Simulation summary

DFT-HSE06 gives an iodine-on-selenium substitution (I_{Se}) (site 1 of 2) in Pd5Se4 (P21/c, no. 14) (substitution level 1/16) a density of states within about 0.4 eV of the Fermi level of 0.349 states/eV per atom.
BEEF-vdW gives Nb4VGa3 (I4/mcm) a density of states within about 0.4 eV of the Fermi level of 0.727 states/eV per atom.
DFT-PBEsol predicts that V3WZr2 (R-3m, no. 166) has a density of states within about 0.4 eV of the Fermi level of 1.398 states/eV per atom, a shear modulus (Hill average) of 36.94 GPa, a Young's modulus (Hill average) of 103.4 GPa, an elastic constant C11 of 210.9 GPa, an elastic constant C12 of 136.2 GPa and an elastic constant C13 of 153.6 GPa.
DFT-r2SCAN gives neutral antisite silver on the copper sublattice (Ag_{Cu}) in AgAu4Cu2 (Pbam, no. 55) (28-atom supercell) a density of states within about 0.4 eV of the Fermi level of 0.291 states/eV per atom.
DFT-PBEsol gives BiInNi (F-43m, no. 216) a density of states within about 0.4 eV of the Fermi level of 0.458 states/eV per atom.
DFT-PBEsol predicts that AuMgSc2 (P4/mmm, no. 123) has a density of states within about 0.4 eV of the Fermi level of 0.746 states/eV per atom.
DFT-HSE06 gives ZnGeAs2 (zinc germanium diarsenide) (P-4m2, no. 115) a density of states within about 0.4 eV of the Fermi level of 0.025 states/eV per atom.
DFT-HSE06 gives Ag2NbPd5 (I4/mmm, no. 139) a density of states within about 0.4 eV of the Fermi level of 0.337 states/eV per atom.
HSE06+D3(BJ) gives an arsenic-on-tantalum substitution (As_{Ta}) in 2H-tantalum disulphide (substitution level 1/8) (remark: doubtful: the cells may differ in a second way, such as a distortion that only some of them made, so their differences needn't come from the stated change) a density of states within about 0.4 eV of the Fermi level of 0.325 states/eV per atom.
DFT-r2SCAN predicts that Al substituting for Zn in TaNi6Zn (P-6m2) (1 in 6) has a density of states within about 0.4 eV of the Fermi level of 0.790 states/eV per atom.
r2SCAN+rVV10 predicts that a neutral O interstitial in HfTa3C2 (P63/mmc) (48-atom cell) has a density of states within about 0.4 eV of the Fermi level of 0.498 states/eV per atom.
DFT-HSE06 predicts that a sheet of S4Se2Sn2Ta has a density of states within about 0.4 eV of the Fermi level of 0.171 states/eV per atom.